Simulation summary

Task: estimate the r2SCAN result for orthorhombic KLaO6Ru2 (space group No. 44).
Answer: largest atomic moment 1.10 μB, magnetisation 0.38 T, size of the spin polarisation at Fermi level 100 % and lead of parallel spins over the best other order 74 meV per magnetic atom

Q: What does r2SCAN+rVV10 give for CuFeCl6 (space group P2/c)?
A: The largest atomic moment is 3.94 μB and the magnetisation is 0.32 T.

Q: What does r2SCAN give for PdRuF6 (space group R-3)?
A: The largest atomic moment is 1.34 μB and the magnetisation is 0.00 T.

Task: estimate the r2SCAN result for monoclinic MoO4Ta (space group No. 13).
Answer: largest atomic moment 1.52 μB and magnetisation 0.00 T

Task: estimate the r2SCAN result for Th6Mn23-type Fe23Zr6 (space group No. 225).
Answer: largest atomic moment 2.81 μB, magnetisation 1.45 T, size of the spin polarisation at Fermi level 33 % and lead of parallel spins over the best other order 63 meV per magnetic atom

Task: estimate the r2SCAN+U result for tetragonal LaLi2NiO4 (space group No. 121).
Answer: largest atomic moment 1.92 μB, magnetisation 0.38 T and lead of parallel spins over the best other order 8 meV per magnetic atom

Q: What does HSE06 give for hexagonal PaSe6U2 (space group No. 189)?
A: The largest atomic moment is 2.36 μB and the magnetisation is 0.27 T.

Task: estimate the r2SCAN+U result for tetragonal Cl4Cs2Mn (space group No. 139).
Answer: largest atomic moment 4.49 μB, magnetisation 0.00 T and lead of parallel spins over the best other order -24 meV per magnetic atom
Measurements on it find an ordered moment of 4.9 μB (α (low-temperature, K2NiF4 type), for Mn, 4.2 K, neutron diffraction).